| formula | space group | case | functional | remark | result |
|---|---|---|---|---|---|
| SmAuSn | P63mc | - | r2SCAN+SOC | The undoped crystal's own electrons and holes change the coefficient by 10 μV/K or more up to 10²⁰ per cm³ at 300 K, up to 10²⁰ at 600 K and up to 10²⁰ at 900 K, and the second set's often at heavier doping and lower temperature too. Those values, of which some even have their sign reversed, hang on the overlap, and on giving electrons and holes the same relaxation time. r2SCAN can close a real gap. In the DFT code and without spin-orbit coupling, HSE06 gives these bands no gap | undoped conductivity over relaxation time (300 K) 41 ×10¹⁸ per Ω m s; undoped conductivity over relaxation time (600 K) 44 ×10¹⁸ per Ω m s; undoped conductivity over relaxation time (900 K) 49 ×10¹⁸ per Ω m s |
| Ag₂HgSiSe₃S | Cm | - | r2SCAN and r2SCAN+rVV10 | - | electronic permittivity 8.11; ionic permittivity 6.25; refractive index 2.85; birefringence 0.263; reflectance below the gap 0.231; electronic polarisability 32.6 Å³ per formula unit |
| GaAlO3 | Pna21 | at 300 K | r2SCAN meta-GGA | - | lattice thermal conductivity within one 100 nm grain (a) 2.8 W/(m K); lattice thermal conductivity within one 100 nm grain (b) 2.4 W/(m K); lattice thermal conductivity within one 100 nm grain (c) 2.1 W/(m K) |
| SrZn₂P₂ | P3̄m1 | - | r2SCAN+SOC | The undoped crystal's own electrons and holes change the coefficient by 10 μV/K or more up to 10¹⁸ per cm³ at 900 K, and the second set's often at heavier doping and lower temperature too. Those values hang on the gap, and on giving electrons and holes the same relaxation time. r2SCAN usually makes a gap too narrow. HSE06 gives these bands a gap of 1.45 eV | undoped conductivity over relaxation time (600 K) 0.00027 ×10¹⁸ per Ω m s; undoped conductivity over relaxation time (900 K) 0.017 ×10¹⁸ per Ω m s |
| lukechangite-(Ce) (Na₃Ce₂(CO₃)₄F) | - | - | r2SCAN+U | - | percent change of axes for 1 percent of volume (a) 0.27; percent change of axes for 1 percent of volume (c) 0.46 |
| chalcopyrite AgAlS₂ | I4̄2d | electrons as charge carriers | PBEsol on HSE06 bands | - | drift mobility at 300 K 330 cm²/(V s); weighted mobility at 300 K 39 cm²/(V s); diffusion coefficient at 300 K 8.5 cm²/s; momentum relaxation time at 300 K 47 fs; acoustic branches share of resistance to nearest 5 percent 5; conductivity mass at 300 K 0.25 m_e |
| CaMn(BO3)2 | R-3 | - | HSE06 hybrid DFT | - | electronic permittivity 4.01; refractive index 2.00; birefringence 0.310; reflectance below the gap 0.112; electronic polarisability 12.0 Å³ per formula unit |
| rock salt TmBi | - | electrons as charge carriers | r2SCAN+SOC | The undoped crystal's own electrons and holes change the coefficient by 10 μV/K or more up to 10²¹ per cm³ at 300 K, up to 10²¹ at 600 K and up to 10²¹ at 900 K, and the second set's often at heavier doping and lower temperature too. Those values hang on the overlap, and on giving electrons and holes the same relaxation time. r2SCAN can close a real gap. In the DFT code and without spin-orbit coupling, HSE06 gives these bands no gap | Seebeck coefficient at 600 K (doping 1e+18 per cm³) -12 μV/K; Seebeck coefficient at 600 K (doping 1e+19 per cm³) -12 μV/K; Seebeck coefficient at 600 K (doping 1e+20 per cm³) -13 μV/K; Seebeck coefficient at 600 K (doping 1e+21 per cm³) -17 μV/K |
| BeSiP₂ | I4̄2d | calculated at 300 K | r2SCAN meta-GGA | - | lattice thermal conductivity within one 100 nm grain (a) 32 W/(m K); lattice thermal conductivity within one 100 nm grain (b) 32 W/(m K); lattice thermal conductivity within one 100 nm grain (c) 29 W/(m K) |
| MgScRhO4 | Imma | at 600 K | r2SCAN meta-GGA | - | median free path (heat carriers) 67 nm; median speed (heat carriers) 3.5 km/s; median lifetime (heat carriers) 16 ps |
| Ce₂Ac₂O₇ | Fd3̄m | - | r2SCAN meta-GGA | - | energy above hull 0.0 meV/atom; cohesive energy 6.86 eV/atom; density 7.60 g/cm³; formation energy with spin-orbit coupling -3.693 eV/atom |
| MgZnGeO4 | P4122 | - | r2SCAN meta-GGA | - | rms displacement at 298 K (Mg, c) 0.068 Å; rms displacement at 298 K (Mg, perpendicular to c) 0.068 Å; rms displacement at 298 K (Zn, c) 0.073 Å; rms displacement at 298 K (Zn, perpendicular to c) 0.072 Å; rms displacement at 298 K (Ge, c) 0.056 Å; rms displacement at 298 K (Ge, perpendicular to c) 0.055 Å |
| MoO₂F₂ | Cmcm | valence-band holes | HSE06+SOC | - | Seebeck coefficient at 900 K (doping 1e+18 per cm³) 755 μV/K; Seebeck coefficient at 900 K (doping 1e+19 per cm³) 557 μV/K; Seebeck coefficient at 900 K (doping 1e+20 per cm³) 358 μV/K; Seebeck coefficient at 900 K (doping 1e+21 per cm³) 162 μV/K |
| BaSm₂S₄ | Pnma | calculated at 600 K | r2SCAN+rVV10 | - | median speed (heat carriers along the worst direction) 1.4 km/s; median lifetime (heat carriers along the worst direction) 9.0 ps |
| cubic CdTe | - | valence-band holes | r2SCAN+SOC | The undoped crystal's own electrons and holes change the coefficient by 10 μV/K or more up to 10¹⁸ per cm³ at 900 K, and the second set's often at heavier doping and lower temperature too. Those values hang on the gap, and on giving electrons and holes the same relaxation time. r2SCAN usually makes a gap too narrow. HSE06 gives these bands a gap of 1.28 eV | Seebeck coefficient at 900 K (doping 1e+18 per cm³) 607 μV/K; Seebeck coefficient at 900 K (doping 1e+19 per cm³) 426 μV/K; Seebeck coefficient at 900 K (doping 1e+20 per cm³) 236 μV/K; Seebeck coefficient at 900 K (doping 1e+21 per cm³) 95 μV/K |
| half-Heusler HfRhSb | - | - | r2SCAN meta-GGA | - | rms displacement along one axis at 298 K (Hf) 0.061 Å; rms displacement along one axis at 298 K (Rh) 0.063 Å; rms displacement along one axis at 298 K (Sb) 0.063 Å |